DFT results

Nd<sub>6</sub>ThSe<sub>8</sub> (neodymium thorium selenide) (Fm-3m)
functional: r²SCAN
ρ: 6.82 g cm⁻³
energy relative to competing phases: 20 meV per atom
density of states at the Fermi energy: 0.56 per eV per atom

Mo<sub>3</sub>N<sub>5</sub> (molybdenum nitride) (Cmcm)
functional: r²SCAN+rVV10
ρ: 6.25 g cm⁻³
energy relative to competing phases: 223 meV per atom
cohesive energy E<sub>c</sub>: 5.58 eV atom⁻¹
density of states at the Fermi energy: 0.27 per eV per atom

MnSc<sub>2</sub>O<sub>4</sub> (manganese scandium oxide) (Fd-3m)
functional: r²SCAN+U+rVV10
ρ: 4.04 g cm⁻³

Pa<sub>2</sub>N<sub>3</sub>Te (P4/nmm)
functional: r²SCAN
ρ: 9.09 g cm⁻³
energy relative to competing phases: 44 meV per atom
cohesive energy E<sub>c</sub>: 6.57 eV atom⁻¹
density of states at the Fermi energy: 0.40 per eV per atom

ScZr<sub>3</sub>N<sub>4</sub> (scandium zirconium nitride) (Pm-3m)
functional: r²SCAN
ρ: 6.55 g cm⁻³
energy relative to competing phases: 5 meV per atom
cohesive energy E<sub>c</sub>: 7.06 eV atom⁻¹
density of states at the Fermi energy: 0.28 per eV per atom

Ca<sub>15</sub>Mg<sub>6</sub>Sb<sub>4</sub>As<sub>2</sub>S<sub>12</sub> (C2/m)
functional: r²SCAN+rVV10
ρ: 3.10 g cm⁻³
energy relative to competing phases: 76 meV per atom
cohesive energy E<sub>c</sub>: 4.35 eV atom⁻¹

Ra3GaN3 (Cmcm)
functional: r²SCAN
ρ: 7.91 g cm⁻³
cohesive energy E<sub>c</sub>: 3.53 eV atom⁻¹

Co-Ni-In compound Co<sub>2</sub>Ni<sub>5</sub>In (I4/mmm)
functional: r²SCAN
ρ: 9.36 g cm⁻³
energy relative to competing phases: 64 meV per atom
cohesive energy E<sub>c</sub>: 4.39 eV atom⁻¹
density of states at the Fermi energy: 0.68 per eV per atom

Pr<sub>5</sub>Th<sub>3</sub>N<sub>8</sub> (praseodymium thorium nitride) (R-3m)
functional: r²SCAN
ρ: 8.94 g cm⁻³
energy relative to competing phases: 2 meV per atom
density of states at the Fermi energy: 0.27 per eV per atom

Ti2TaGa2C2 (R-3m)
functional: r²SCAN
ρ: 7.65 g cm⁻³
energy relative to competing phases: 70 meV per atom
cohesive energy E<sub>c</sub>: 6.14 eV atom⁻¹
density of states at the Fermi energy: 0.57 per eV per atom

BaLa<sub>3</sub>S<sub>4</sub> (barium lanthanum sulfide) (P6<sub>3</sub>/mmc)
functional: r²SCAN+rVV10
ρ: 5.30 g cm⁻³
energy relative to competing phases: 26 meV per atom
cohesive energy E<sub>c</sub>: 5.84 eV atom⁻¹
density of states at the Fermi energy: 0.48 per eV per atom

NaLi<sub>4</sub>CuSb<sub>2</sub> (sodium lithium copper antimonide) (R3m)
functional: r²SCAN
ρ: 4.23 g cm⁻³
energy relative to competing phases: 48 meV per atom
cohesive energy E<sub>c</sub>: 2.60 eV atom⁻¹

Pd<sub>11</sub>Ag<sub>24</sub>Te (palladium silver telluride) (Cm)
functional: r²SCAN
ρ: 10.74 g cm⁻³
energy relative to competing phases: 32 meV per atom
cohesive energy E<sub>c</sub>: 3.29 eV atom⁻¹
density of states at the Fermi energy: 0.27 per eV per atom

LiMgZn<sub>12</sub>AlGeF<sub>32</sub> (P1)
functional: r²SCAN+rVV10
ρ: 4.71 g cm⁻³
energy relative to competing phases: 35 meV per atom
cohesive energy E<sub>c</sub>: 4.00 eV atom⁻¹

Ti2Al5Ge (P-4m2)
functional: r²SCAN
ρ: 4.07 g cm⁻³
energy relative to competing phases: 1 meV per atom
cohesive energy E<sub>c</sub>: 4.32 eV atom⁻¹
density of states at the Fermi energy: 0.26 per eV per atom

CaPbV<sub>2</sub>O<sub>8</sub> (calcium lead vanadium oxide) (Pnnm)
functional: r²SCAN+U
ρ: 4.48 g cm⁻³
energy relative to competing phases: 34 meV per atom

Pt3Ti2Ta2O12 (Pn-3)
functional: r²SCAN
ρ: 9.48 g cm⁻³
energy relative to competing phases: 178 meV per atom
cohesive energy E<sub>c</sub>: 6.19 eV atom⁻¹

Fe<sub>8</sub>SnSe<sub>18</sub> (iron tin selenide) (P2<sub>1</sub>/c)
functional: r²SCAN+rVV10
ρ: 7.12 g cm⁻³
energy relative to competing phases: 42 meV per atom
cohesive energy E<sub>c</sub>: 3.70 eV atom⁻¹

CsRh<sub>4</sub>Pd<sub>6</sub>Zn<sub>4</sub>As<sub>4</sub> (Cmmm)
functional: r²SCAN+rVV10
ρ: 9.09 g cm⁻³
energy relative to competing phases: 85 meV per atom
cohesive energy E<sub>c</sub>: 4.19 eV atom⁻¹
density of states at the Fermi energy: 0.21 per eV per atom

MnTa<sub>3</sub>S<sub>6</sub> (manganese tantalum sulfide) (Cmc2<sub>1</sub>)
functional: r²SCAN+rVV10
ρ: 6.77 g cm⁻³
cohesive energy E<sub>c</sub>: 5.90 eV atom⁻¹
density of states at the Fermi energy: 0.329 per eV per atom

Y-Pd-Cu compound YPd<sub>4</sub>Cu (I4/mmm)
functional: r²SCAN
ρ: 10.07 g cm⁻³
energy relative to competing phases: 4 meV per atom
cohesive energy E<sub>c</sub>: 4.70 eV atom⁻¹
density of states at the Fermi energy: 0.31 per eV per atom

Ag<sub>2</sub>Te<sub>4</sub>O<sub>11</sub> (Pmmn)
functional: r²SCAN
ρ: 6.16 g cm⁻³
energy relative to competing phases: 56 meV per atom
cohesive energy E<sub>c</sub>: 3.54 eV atom⁻¹

Ti<sub>6</sub>Mo<sub>9</sub>CuZnGe<sub>4</sub>C<sub>12</sub> (P3)
functional: r²SCAN
ρ: 7.27 g cm⁻³
energy relative to competing phases: 41 meV per atom
cohesive energy E<sub>c</sub>: 6.24 eV atom⁻¹
density of states at the Fermi energy: 0.24 per eV per atom

CuNi2Te2 (Pmm2)
functional: r²SCAN+rVV10
ρ: 8.32 g cm⁻³
energy relative to competing phases: 87 meV per atom
cohesive energy E<sub>c</sub>: 3.87 eV atom⁻¹
density of states at the Fermi energy: 0.60 per eV per atom

MoSi<sub>2</sub> (molybdenum silicide) (Fddd)
functional: r²SCAN
ρ: 6.33 g cm⁻³
cohesive energy E<sub>c</sub>: 5.37 eV atom⁻¹
density of states at the Fermi energy: 0.106 per eV per atom
lab value: MoSi2 (I4/mmm): density = 6.3 g/cm³ (theoretical (full) density)

Sc<sub>4</sub>Hf<sub>2</sub>C<sub>5</sub> (scandium hafnium carbide) (C2/m)
functional: r²SCAN
ρ: 6.30 g cm⁻³
energy relative to competing phases: 53 meV per atom
cohesive energy E<sub>c</sub>: 6.83 eV atom⁻¹
density of states at the Fermi energy: 0.08 per eV per atom

CaZr3ON3 (Pm-3m)
functional: r²SCAN
ρ: 6.24 g cm⁻³
cohesive energy E<sub>c</sub>: 6.49 eV atom⁻¹
density of states at the Fermi energy: 0.254 per eV per atom

Mg<sub>2</sub>TeSe (P-6m2)
functional: r²SCAN+rVV10
ρ: 4.57 g cm⁻³
energy relative to competing phases: 60 meV per atom
cohesive energy E<sub>c</sub>: 3.40 eV atom⁻¹

Hf5Sn3 (P63/mcm)
functional: r²SCAN
ρ: 11.88 g cm⁻³
energy relative to competing phases: -25 meV per atom
cohesive energy E<sub>c</sub>: 5.63 eV atom⁻¹
density of states at the Fermi energy: 0.45 per eV per atom

Ag<sub>2</sub>Hg<sub>2</sub>SiS<sub>5</sub> (C2)
functional: r²SCAN
ρ: 5.76 g cm⁻³
energy relative to competing phases: 27 meV per atom
cohesive energy E<sub>c</sub>: 2.96 eV atom⁻¹

Rb6MnW2O12 (C2/m)
functional: r²SCAN+U
ρ: 4.48 g cm⁻³
energy relative to competing phases: 10 meV per atom

Ga<sub>2</sub>Zr<sub>7</sub>N<sub>7</sub> (gallium zirconium nitride) (P4/nmm)
functional: r²SCAN
ρ: 6.95 g cm⁻³
energy relative to competing phases: 87 meV per atom
cohesive energy E<sub>c</sub>: 6.56 eV atom⁻¹
density of states at the Fermi energy: 0.30 per eV per atom